Simulation summary

[r2SCAN+rVV10] vitreous HfSiO4, reaction Si-O + H2 → Si-H + H-O of one molecule with one Si-O bond, at one 1.6 Å bond picked for a low product, with the attacked Si bonded to 4 O, and the leaving O to 2 Si at an angle of 130° to the bond, with the molecule beside it, before it reacts (remark: a learned potential made the glass): distance from the attacked Si to the leaving O = 1.60 Å, distance from the attacked Si to the molecule's attacking H = 3.72 Å, distance from the molecule's attacking H to the transferred H = 0.75 Å, distance from the leaving O to the transferred H = 2.55 Å
[scalar-relativistic MP2] an isolated pair of neutral B and Sb atoms, lowest electronic state found, head-on collision, by centre-of-mass energy (remark: not checked against measurements): distance of closest approach (at 1 eV) = 1.568 Å, distance of closest approach (at 3 eV) = 1.489 Å, distance of closest approach (at 10 eV) = 1.325 Å, distance of closest approach (at 30 eV) = 1.103 Å, distance of closest approach (at 100 eV) = 0.833 Å, distance of closest approach (at 300 eV) = 0.615 Å